Relaxed structures from a DFT study of interstitial Li at the perfect screw dislocation in SiC (F-43m)

They can include metastable forms and reference structures, such as a clean host or a free molecule. Learned potentials proposed many of the starting structures, and made any amorphous part.

The defect in the dipole's cell (C288LiSi288, net moment 0.9 μB), relaxed in r2SCAN:
577
Lattice="16.3671 -15.1168 1.5399 15.8743 15.1168 -1.5401 0 0 12.3218" pbc="T T T"
Si 23.152 7.873 -0.747
C 10.641 7.189 -0.564
C 21.36 7.275 -0.591
Si 10.643 5.305 -0.516
Si 12.424 7.83 -0.461
Si 19.551 10.425 -0.46
C 14.235 4.708 -0.381
C 19.581 4.759 -0.44
Si 16.01 5.358 -0.377
C 16.001 7.243 -0.41
Si 17.779 7.891 -0.44
C 12.419 9.716 -0.433
C 17.771 9.778 -0.399
Si 14.195 10.364 -0.365
Si 14.262 2.822 -0.272
C 14.173 12.25 -0.254
Si 15.938 12.909 -0.223
C 10.922 -0.391 0.05
Si 31.345 0.306 0.016
C 15.88 14.795 -0.029
Si 4.421 0.368 0.069
C 19.77 -2.811 0.313
Si 10.875 -2.279 0.297
C 4.372 2.249 0.299
Si 27.704 2.804 0.32
Si 21.539 -2.162 0.368
C 25.923 2.148 0.397
C 9.127 -2.989 0.525
Si 6.146 2.867 0.505
Si 9.093 -4.816 0.602
C 6.142 4.754 0.584
C 23.396 -5.346 0.672
Si 24.061 5.352 0.695
C 24.064 7.235 0.74
C 7.284 -5.361 0.841
Si 7.937 5.338 0.817
C 7.941 7.228 0.774
Si 25.183 -4.753 0.918
C 22.259 4.786 0.921
Si 9.737 7.825 0.932
C 25.15 -2.813 1.019
Si 22.251 2.931 0.998
Si 20.462 7.908 0.986
C 20.461 9.797 1.034
Si 5.421 -2.137 1.144
C 8.27 -0.461 1.122
C 9.804 2.145 1.076
C 11.552 4.684 1.069
Si 13.331 5.327 1.134
Si 18.683 5.384 1.11
C 13.323 7.213 1.096
C 18.68 7.27 1.083
Si 15.101 7.861 1.13
Si 11.52 10.341 1.094
C 3.65 -2.8 1.201
Si 26.973 -2.262 1.213
Li 24.811 -0.761 1.223
C 20.491 2.251 1.212
Si 11.575 2.796 1.179
C 16.909 4.736 1.172
C 15.091 9.746 1.167
Si 16.866 10.397 1.168
C 15.164 2.194 1.306
Si 16.929 2.851 1.281
C 16.838 12.282 1.281
C 26.842 -0.361 1.428
Si 20.477 0.363 1.448
C 18.748 -0.293 1.534
Si 1.752 0.338 1.549
Si 9.946 0.267 1.463
Si 15.223 0.308 1.511
Si 28.664 0.286 1.538
C 13.472 -0.35 1.558
C 5.317 -0.256 1.577
C 15.41 -12.922 1.749
Si 13.517 -2.235 1.748
Si 17.177 -12.268 1.773
C 17.081 -2.834 1.768
Si 18.843 -2.177 1.784
C 28.6 2.166 1.808
Si 3.473 2.874 1.842
C 17.153 -10.38 1.88
Si 13.579 -9.787 1.917
Si 18.928 -9.736 1.942
Si 15.345 -7.256 1.92
C 15.334 -5.369 1.884
Si 17.108 -4.72 1.883
C 11.754 -2.887 1.853
C 11.796 -10.428 1.982
C 13.566 -7.901 1.956
C 18.921 -7.849 1.968
C 20.695 -5.327 2.018
Si 11.763 -4.771 1.959
Si 8.179 -2.248 2.011
Si 9.983 -7.282 2.122
Si 20.702 -7.216 2.066
C 9.984 -5.405 2.123
C 22.485 -2.822 2.069
Si 6.997 0.445 2.107
C 7.052 2.309 2.098
Si 24.981 2.811 2.098
Si 22.482 -4.721 2.153
C 24.979 4.697 2.162
Si 23.155 7.882 2.333
Si 6.376 -4.694 2.444
C 8.858 4.697 2.431
C 26.104 -5.408 2.474
C 6.385 -2.793 2.539
Si 23.082 0.455 2.525
C 23.171 2.307 2.494
Si 8.858 2.804 2.496
Si 21.36 5.397 2.503
C 10.637 7.205 2.517
C 21.363 7.278 2.493
C 19.582 4.761 2.642
Si 10.646 5.314 2.564
Si 12.422 7.836 2.618
Si 17.778 7.889 2.64
C 12.413 9.723 2.647
Si 19.549 10.42 2.619
C 27.874 -2.887 2.74
Si 24.256 -2.373 2.672
C 14.231 4.703 2.7
Si 16.008 5.355 2.704
C 16 7.24 2.67
C 17.77 9.775 2.681
Si 14.192 10.368 2.715
Si 2.728 -2.177 2.806
Si 29.645 -2.236 2.841
C 12.481 2.16 2.783
C 17.829 2.226 2.841
Si 14.254 2.815 2.81
Si 19.593 2.879 2.751
C 14.166 12.255 2.826
Si 15.933 12.91 2.858
C 21.424 -0.265 3.019
C 29.591 -0.35 3.028
Si 12.533 0.28 3.047
Si 17.869 0.341 3.042
C 10.731 -0.375 3.135
C 2.63 -0.293 3.057
C 16.125 -0.321 3.079
Si 31.348 0.307 3.078
Si 4.364 0.359 3.141
C 15.867 14.797 3.055
Si 26.084 0.29 3.156
C 18.075 -12.892 3.291
Si 14.505 -12.299 3.322
C 14.418 -2.865 3.305
Si 16.179 -2.206 3.273
C 14.476 -10.41 3.434
Si 16.254 -9.762 3.429
Si 14.437 -4.75 3.416
C 19.76 -2.803 3.393
Si 10.833 -2.251 3.377
C 4.37 2.25 3.38
Si 27.701 2.802 3.415
C 19.826 -10.358 3.49
C 16.243 -7.874 3.462
Si 12.669 -7.282 3.514
Si 18.021 -7.228 3.492
C 12.664 -5.398 3.485
C 18.011 -5.339 3.45
Si 19.79 -4.697 3.514
Si 21.525 -2.148 3.458
C 24.391 -0.481 3.455
C 25.923 2.151 3.52
Si 10.895 -9.802 3.569
Si 21.606 -9.73 3.63
C 10.888 -7.922 3.617
C 21.605 -7.848 3.639
C 9.045 -2.818 3.601
Si 6.135 2.922 3.596
Si 9.063 -4.741 3.68
C 6.137 4.783 3.672
Si 23.398 -7.256 3.801
C 23.403 -5.37 3.755
Si 24.057 5.345 3.776
C 24.062 7.231 3.816
C 7.279 -5.344 3.923
Si 7.94 5.343 3.901
C 7.943 7.229 3.858
Si 25.221 -4.847 4.009
C 22.263 4.757 4.007
Si 9.74 7.82 4.034
C 25.256 -3.019 4.111
Si 22.263 2.876 4.091
C 11.546 4.674 4.149
Si 20.458 7.907 4.068
C 20.453 9.791 4.116
Si 5.423 -2.158 4.222
C 9.785 2.117 4.179
Si 13.328 5.323 4.214
Si 18.681 5.384 4.19
C 13.321 7.211 4.174
C 18.677 7.268 4.163
Si 15.101 7.86 4.21
C 15.092 9.746 4.245
Si 11.522 10.334 4.188
Si 16.868 10.398 4.246
C 3.65 -2.811 4.279
Si 27.006 -2.287 4.301
C 20.493 2.248 4.293
Si 11.565 2.781 4.267
C 16.907 4.736 4.253
C 15.163 2.193 4.384
Si 16.927 2.851 4.36
C 16.842 12.285 4.359
C 27.049 -0.398 4.543
Si 20.533 0.37 4.529
C 13.47 -0.353 4.606
C 5.259 -0.291 4.633
C 18.776 -0.287 4.613
Si 1.75 0.338 4.639
Si 15.219 0.307 4.573
Si 28.746 0.279 4.626
Si 6.979 0.417 4.623
Si 9.9 0.242 4.721
C 15.409 -12.922 4.826
Si 13.512 -2.238 4.817
Si 17.176 -12.269 4.851
C 11.749 -2.894 4.91
C 17.082 -2.831 4.853
Si 18.846 -2.171 4.869
C 28.619 2.162 4.889
Si 3.473 2.875 4.925
C 17.153 -10.381 4.96
Si 13.578 -9.788 5
Si 18.929 -9.737 5.022
C 13.566 -7.901 5.039
C 18.921 -7.85 5.048
Si 15.345 -7.255 5.003
C 15.334 -5.368 4.967
Si 11.76 -4.776 5.028
Si 17.109 -4.719 4.965
C 11.797 -10.43 5.068
Si 20.704 -7.218 5.145
C 20.697 -5.33 5.095
C 22.487 -2.825 5.114
C 24.39 -0.478 5.149
Si 9.981 -7.286 5.185
C 9.981 -5.407 5.172
Si 22.485 -4.716 5.223
C 7.042 2.24 5.156
Si 24.958 2.806 5.185
C 24.968 4.697 5.246
Si 8.173 -2.3 5.268
Si 23.151 7.873 5.414
Si 6.366 -4.708 5.533
Si 24.295 -2.307 5.513
C 8.849 4.689 5.511
C 26.11 -5.42 5.592
C 6.367 -2.821 5.641
C 8.263 -0.47 5.609
C 23.163 2.24 5.594
Si 8.839 2.796 5.575
Si 10.644 5.302 5.647
Si 21.357 5.398 5.574
C 10.643 7.184 5.6
C 21.359 7.275 5.57
C 19.58 4.759 5.721
Si 12.425 7.828 5.7
Si 17.779 7.892 5.721
C 12.423 9.712 5.729
Si 19.55 10.426 5.701
C 27.876 -2.899 5.843
Si 19.591 2.877 5.828
C 14.235 4.708 5.78
Si 16.01 5.358 5.784
C 16.001 7.243 5.751
C 17.771 9.779 5.762
Si 14.197 10.363 5.796
Si 2.734 -2.171 5.885
Si 29.642 -2.242 5.934
C 12.499 2.164 5.864
C 17.826 2.225 5.921
Si 14.262 2.822 5.889
C 14.178 12.248 5.906
Si 15.94 12.908 5.937
Si 26.028 0.243 6.032
C 29.595 -0.356 6.143
C 2.662 -0.286 6.14
C 21.381 -0.292 6.118
Si 12.616 0.28 6.125
Si 17.866 0.34 6.113
Si 23.101 0.418 6.127
C 15.885 14.795 6.13
C 10.922 -0.391 6.211
C 16.111 -0.32 6.156
Si 31.346 0.305 6.177
Si 4.422 0.369 6.229
C 18.073 -12.891 6.373
Si 14.51 -12.296 6.404
C 14.408 -2.86 6.385
Si 16.172 -2.205 6.353
C 14.48 -10.409 6.514
Si 16.255 -9.761 6.509
C 16.245 -7.874 6.542
C 18.013 -5.341 6.53
Si 14.432 -4.747 6.496
C 19.768 -2.811 6.472
Si 10.875 -2.279 6.458
Si 21.541 -2.16 6.532
C 4.373 2.25 6.46
Si 27.688 2.783 6.485
C 19.827 -10.356 6.571
Si 12.664 -7.279 6.595
Si 18.023 -7.228 6.572
C 12.656 -5.393 6.566
Si 19.793 -4.7 6.592
C 25.905 2.117 6.574
Si 10.886 -9.801 6.651
Si 21.606 -9.72 6.72
C 10.879 -7.911 6.698
C 21.607 -7.837 6.723
C 9.127 -2.989 6.686
Si 6.146 2.868 6.666
C 6.142 4.755 6.745
C 23.401 -5.346 6.832
Si 9.093 -4.816 6.763
Si 23.402 -7.241 6.882
Si 24.061 5.35 6.857
C 7.943 7.229 6.935
C 24.063 7.235 6.9
C 7.284 -5.362 7.002
Si 7.937 5.339 6.979
Si 25.19 -4.751 7.08
C 22.259 4.784 7.081
Si 9.739 7.825 7.094
Si 20.462 7.908 7.147
C 25.171 -2.824 7.162
C 9.804 2.145 7.237
Si 22.255 2.925 7.157
C 11.552 4.683 7.231
C 18.68 7.27 7.244
C 20.46 9.798 7.195
Si 5.42 -2.136 7.305
C 8.27 -0.461 7.283
Si 11.575 2.796 7.341
C 16.908 4.736 7.333
Si 13.331 5.327 7.296
Si 18.683 5.385 7.27
C 13.323 7.212 7.258
Si 15.101 7.86 7.292
C 15.092 9.746 7.329
Si 11.523 10.34 7.254
Si 16.866 10.397 7.329
C 3.65 -2.8 7.362
Si 26.963 -2.256 7.374
C 20.492 2.25 7.372
Si 16.928 2.851 7.442
C 16.838 12.282 7.443
C 15.164 2.194 7.467
C 26.858 -0.378 7.608
Si 9.946 0.267 7.624
Si 20.484 0.361 7.61
C 13.472 -0.35 7.719
C 5.317 -0.256 7.738
C 18.75 -0.293 7.695
Si 1.755 0.338 7.708
Si 15.223 0.308 7.672
Si 28.664 0.279 7.699
C 15.41 -12.923 7.909
Si 17.176 -12.267 7.933
C 17.08 -2.834 7.929
Si 13.516 -2.235 7.91
Si 18.844 -2.176 7.944
C 17.153 -10.379 8.041
C 15.333 -5.37 8.045
Si 17.108 -4.72 8.043
C 11.753 -2.887 8.014
C 28.601 2.161 7.969
Si 3.474 2.875 8.002
C 11.79 -10.44 8.144
Si 13.574 -9.793 8.079
Si 18.929 -9.734 8.103
C 13.564 -7.905 8.117
C 18.924 -7.846 8.129
Si 15.344 -7.257 8.081
Si 11.762 -4.771 8.12
Si 20.707 -7.209 8.226
C 20.704 -5.318 8.178
C 22.506 -2.794 8.213
Si 8.179 -2.248 8.172
Si 9.983 -7.284 8.283
C 9.984 -5.405 8.283
Si 22.496 -4.697 8.309
Si 6.997 0.445 8.268
C 7.053 2.309 8.259
Si 24.98 2.809 8.256
C 24.978 4.698 8.324
Si 23.154 7.883 8.493
C 26.109 -5.411 8.634
Si 6.376 -4.694 8.605
Si 23.118 0.443 8.646
C 8.858 4.698 8.592
C 6.385 -2.793 8.7
Si 24.303 -2.253 8.74
C 23.174 2.307 8.654
Si 8.859 2.805 8.657
Si 10.645 5.315 8.726
Si 21.36 5.397 8.661
C 10.637 7.206 8.68
C 21.362 7.278 8.653
C 19.582 4.761 8.802
C 16 7.24 8.832
Si 12.422 7.835 8.78
Si 17.778 7.889 8.801
C 12.413 9.722 8.81
C 17.77 9.775 8.842
Si 19.549 10.42 8.781
C 27.881 -2.892 8.897
C 12.481 2.16 8.944
Si 19.593 2.879 8.909
C 14.232 4.703 8.861
Si 16.008 5.355 8.865
Si 14.191 10.367 8.877
Si 2.729 -2.177 8.967
Si 29.648 -2.239 9
C 17.829 2.226 9.002
Si 14.254 2.816 8.971
C 14.165 12.254 8.989
Si 15.932 12.91 9.02
C 29.608 -0.352 9.183
C 2.631 -0.293 9.218
C 16.126 -0.321 9.24
C 21.439 -0.257 9.176
Si 12.533 0.28 9.208
Si 17.87 0.341 9.202
Si 31.357 0.307 9.235
C 15.868 14.797 9.217
C 10.731 -0.375 9.296
Si 26.076 0.269 9.261
Si 4.365 0.359 9.302
Si 16.18 -2.206 9.434
C 18.076 -12.891 9.451
Si 14.503 -12.301 9.483
C 14.419 -2.865 9.466
Si 10.833 -2.25 9.538
C 4.371 2.251 9.541
C 14.476 -10.412 9.594
Si 16.253 -9.762 9.589
C 16.244 -7.873 9.623
C 12.665 -5.399 9.646
C 18.014 -5.337 9.61
Si 14.437 -4.75 9.577
C 19.767 -2.8 9.55
Si 21.535 -2.138 9.602
C 24.401 -0.464 9.625
Si 27.701 2.8 9.572
C 19.827 -10.357 9.65
Si 10.893 -9.804 9.73
Si 12.668 -7.283 9.675
Si 18.023 -7.227 9.652
Si 19.794 -4.693 9.672
C 25.927 2.146 9.675
Si 21.607 -9.727 9.79
C 10.888 -7.923 9.778
C 21.606 -7.844 9.799
Si 9.063 -4.741 9.84
C 9.045 -2.818 9.762
Si 6.135 2.923 9.756
C 6.137 4.784 9.833
C 23.405 -5.362 9.912
Si 24.057 5.349 9.932
Si 23.399 -7.249 9.959
C 7.943 7.232 10.018
C 24.062 7.234 9.976
C 7.279 -5.343 10.083
Si 7.94 5.345 10.061
Si 25.218 -4.826 10.152
C 25.255 -2.994 10.226
Si 22.264 2.878 10.24
C 22.263 4.76 10.166
Si 9.737 7.828 10.192
Si 20.458 7.907 10.228
C 9.785 2.118 10.34
C 11.546 4.675 10.31
C 13.321 7.211 10.336
C 18.678 7.268 10.325
C 20.453 9.791 10.277
Si 11.518 10.336 10.346
C 3.65 -2.811 10.441
Si 27.008 -2.285 10.448
Si 5.422 -2.158 10.383
Si 11.565 2.781 10.428
C 16.908 4.736 10.414
Si 13.328 5.323 10.376
Si 18.682 5.384 10.351
Si 15.1 7.86 10.371
C 15.092 9.746 10.407
Si 16.867 10.398 10.408
C 15.163 2.194 10.545
C 20.494 2.25 10.453
Si 16.928 2.851 10.52
C 16.841 12.285 10.521
C 27.073 -0.39 10.659
Si 15.219 0.307 10.734
Si 20.534 0.371 10.678
C 13.47 -0.353 10.767
C 5.259 -0.29 10.795
C 18.778 -0.286 10.772
Si 1.751 0.338 10.801
Si 28.767 0.283 10.769
Si 6.978 0.417 10.784
Si 9.9 0.242 10.882
C 15.412 -12.922 10.985
Si 17.178 -12.268 11.011
C 17.085 -2.83 11.013
Si 13.512 -2.238 10.977
Si 18.85 -2.17 11.025
C 28.625 2.167 11.046
C 17.154 -10.38 11.12
C 15.336 -5.367 11.127
Si 17.11 -4.718 11.125
C 11.749 -2.893 11.071
Si 3.473 2.874 11.086
C 11.798 -10.429 11.228
Si 13.578 -9.787 11.161
Si 18.929 -9.736 11.182
C 13.567 -7.9 11.2
C 18.922 -7.849 11.209
Si 15.346 -7.255 11.163
Si 11.761 -4.775 11.188
Si 9.981 -7.285 11.345
Si 20.704 -7.217 11.304
C 9.981 -5.406 11.332
C 20.697 -5.329 11.256
C 22.481 -2.823 11.268
C 24.404 -0.461 11.319
C 7.042 2.241 11.317
Si 24.964 2.82 11.329
Si 22.483 -4.717 11.38
Si 8.173 -2.3 11.429
C 24.969 4.705 11.403
Si 24.279 -2.321 11.617
C 26.102 -5.405 11.747
Si 6.366 -4.708 11.694
Si 8.838 2.797 11.735
C 8.849 4.69 11.671
Si 21.358 5.399 11.733
C 6.367 -2.821 11.802
C 8.263 -0.47 11.769
C 23.165 2.257 11.752
C 27.869 -2.895 12
Si 2.733 -2.171 12.047
C 12.499 2.164 12.025
Si 19.591 2.877 11.987
Si 29.64 -2.24 12.094
Si 26.124 0.33 12.1
C 17.827 2.225 12.081
Si 23.077 0.449 12.248
C 29.591 -0.353 12.302
C 2.66 -0.287 12.303
C 16.111 -0.319 12.316
C 21.379 -0.289 12.278
Si 12.616 0.28 12.285
Si 17.866 0.34 12.272
C 18.073 -12.891 12.534
C 14.409 -2.86 12.545
Si 16.173 -2.205 12.513
Si 14.516 -12.293 12.562
C 14.482 -10.407 12.674
C 19.826 -10.356 12.732
Si 16.257 -9.76 12.67
C 16.245 -7.873 12.703
Si 18.023 -7.229 12.732
C 12.657 -5.391 12.726
C 18.013 -5.34 12.691
Si 14.433 -4.747 12.657
Si 10.889 -9.796 12.809
Si 12.665 -7.277 12.755
Si 19.792 -4.702 12.753
Si 21.606 -9.721 12.881
C 10.88 -7.908 12.858
C 21.606 -7.838 12.884
Si 23.401 -7.243 13.042
